First-principles data

Within hybrid DFT (HSE06), Au on Zn's site in wurtzite ZnO (P63mc) (charge +2, spin 1/2, about Cs symmetry, nucleus: Zn with 4 O at 1.93 to 2.05 Å, 2.03 Å from the atom with the most spin) is found to have a ⁶⁷Zn quadrupolar coupling constant C$_Q$ of 26.9 MHz, a η$_Q$ of 0.32, a net unpaired spin inside the atomic Voronoi polyhedron of -0.002 electrons, an atomic s spin population ρ$_s$ (PAW sphere) of -0.003 electrons, a site-projected net spin of p character (PAW sphere) of -0.003 electrons and a N$_d$↑ − N$_d$↓ in the atom's PAW sphere of 0.003 electrons.

Oxygen-site phosphorus in α-quartz silicon(IV) oxide (#154) (charge 0, spin 1/2, about C1 symmetry, nucleus: O with 2 Si at 1.61 Å, 3.13 Å from the atom with the most spin) was studied in DD-PBE0 on HSE06 geometries, where its isotropic hyperfine parameter a for ¹⁷O equals -4.80 MHz, its ¹⁷O dipolar hyperfine coupling T (A∥ = a$_{iso}$ + 2T) equals -3.32 MHz, its ¹⁷O nuclear quadrupole coupling e²Qq/h equals -5.25 MHz and its net unpaired spin inside the atomic Voronoi polyhedron equals 0.021 electrons.

Within HSE06 ΔSCF on r²SCAN+rVV10 geometries, a C atom (in C5HF6O2; bonded to H and 2 C) of reacted hexafluoroacetylacetone (enol) (split into C5HF6O2 (on Al) and H (on O)) on clean α-Al$_2$O$_3$(0001) (adsorbate coverage of 0.73 per nm²) (remark: its lab check passed, but had no case like this; other products may be lower; less sure, as electrons probably drifted into a level that the hole pulls down) is found to have a C 1s binding energy (referenced to the vacuum level of the adsorbate-free surface, calibrated to one measured line) of 290.92 eV.

Within HSE06 + Boltzmann transport with a constant mean free path, ScAgGe (#189) (structure optimized with r2SCAN) (remark: the same calculation in r2SCAN missed its lab check; the mean Hall coefficient's sign depends on the scattering that is assumed; so anisotropic that a polycrystal's value can lie far from the mean) is found to have an ordinary Hall coefficient R$_0$ at 295 K in a weak field parallel to a (negative for electron-like carriers) of -54.2 ×10⁻¹⁰ m³/C, a weak-field ordinary Hall constant at 295 K for a c-axis field (positive if hole-like) of 61.9 ×10⁻¹⁰ m³/C and an ordinary Hall effect (OHE) coefficient averaged over orientations at 295 K (weak field, negative for electrons) of -15.5 ×10⁻¹⁰ m³/C.

Within rev-vdW-DF2 with spin-orbit coupling, monolayer H-MoTe2 on a polar monolayer of α-In2Se3 (2×2 on √3×√3 cells, rotated by 30°, the polar layer strained to fit, the polar layer's dipole away from H-MoTe2, which lies on its sixfold side) (remark: not checked against measurements; rough, as the gap is nearly or fully closed) is found to have a valence band edge of H-MoTe2 relative to the vacuum below the polar layer of -4.350 eV, a conduction band offset (H-MoTe2's edge minus the polar layer's) of 1.153 eV and a conduction band edge of H-MoTe2 relative to the vacuum below the polar layer of -3.330 eV.

Within r²SCAN+rVV10, the reaction AlMe3 → AlMe2* + Me* (dissociative adsorption) on unfunctionalized a-InGaZnO$_4$ (in-plane supercell area of 1.16 nm²) (remark: one patch of a glass that a learned potential made; charges from the smooth valence density) is found to have a total Bader charge of the atoms that came from the gas (with the products adsorbed) of 0.52 e.

Within ωB97M-V//r²SCAN+rVV10, the reaction Cl* + H* → HCl(g) (recombinative desorption) at the two atoms of one dimer (Si-Cl and Si-H) on Si$_{0.5}$Ge$_{0.5}$(001)-(2×1):H, with the reaction site excluded from the H coverage (A = 2.46 nm² per surface cell) (remark: not checked against measurements; one random arrangement of the alloy) is found to have an E$_{rxn}$ to fully separated products of 3.15 eV.

A surface Rh atom (bonded to 9 Rh, and to Cl of the adsorbate; level with the adsorbate-free surface's top heavy atom; one of 3 alike) beside the adsorbed product of the step AlCl3 → AlCl2* + Cl* on bare Rh(111) slab (adsorbate coverage of 1.01 per nm²) was studied in r²SCAN ΔSCF on r²SCAN+rVV10 geometries (remark: its lab check passed, but had no case like this; the product may have lower forms), where its BE(Rh 3d5/2) relative to the Fermi edge with single-line experimental calibration equals 306.90 eV, its Rh 3d5/2 relative binding energy (substrate line set to zero) equals -0.32 eV, its initial-state contribution to the Rh 3d5/2 core-level shift relative to the substrate peak equals -0.38 eV and its final-state component of the Rh 3d5/2 CLS (referenced to the substrate line) equals 0.06 eV.